Mg4Rh2AuCu (R-3m, rhombohedral), indium replacing magnesium (14-fold site), 1 in every 16 substituted by DFT (PBEsol) (remark: doubtful) -> substitutional energy -0.04 eV
Ti2NbCN2 (I4mm), (110) surface, 4.3 Å film by HSE12+SOC -> vacuum work function 2.73 eV
ordered Ba0.5Ca1.5Ge (Pmc21, orthorhombic) by DFT (PBEsol) -> Debye characteristic temperature from elastic data 239.9 K
LaY4Al5 (P4/mmm, tetragonal), neutral yttrium antisite on the aluminum site (14-fold site), periodic cell with 40 atoms by r2SCAN meta-GGA -> DOS near EF (about ±0.4 eV) 0.556 states/eV per atom
Pd4Si (P4/nbm, tetragonal), (100) surface plane, d_slab = 11.0 Å by PET-OMAD-S (machine-learned potential) -> surface energy γ 2.00 J m-2
Ta5Cu (C2/m, monoclinic), (110) surface plane, d_slab = 9.6 Å by r2SCAN+SOC -> DOS near EF (about ±0.2 eV) 0.883 states/eV per atom
HfPtNi4 (F-43m, cubic), gold replacing platinum, 1 in every 4 substituted by HSE06 hybrid DFT -> substitutional energy 0.52 eV
YAg2Al (Fm-3m, cubic) by DFT (PBEsol) (remark: doubtful: the k-mesh, or the interpolation on it, may be too coarse) -> DOS near EF (about ±0.4 eV) 0.459 states/eV per atom
LiSrCuF6 (P312, trigonal), neutral vacancy on the fluorine sublattice, pure-element reservoirs, 27-atom supercell by DFT (PBEsol) -> E_f 1.96 eV
K5AuO2Te (P4/mmm, tetragonal), neutral vacancy on the potassium sublattice (10-fold site), periodic cell with 36 atoms by DFT (PBEsol) -> net spin magnetisation per cell 1 μB, maximum local spin moment 0.102 μB
Ag2Sn2SiGe3Te8 (C2/m) by DFT (PBEsol) -> DOS near EF (about ±0.4 eV) 0.383 states/eV per atom, AgSnGe2Te4–AgSnSi2Te4 mixing energy (P2/m endmembers as reference) -0.473 meV atom⁻¹
BaRu2Ge2 (Fddd, orthorhombic), (010) surface plane, d_slab = 10.5 Å by r2SCAN+SOC -> vacuum work function 3.84 eV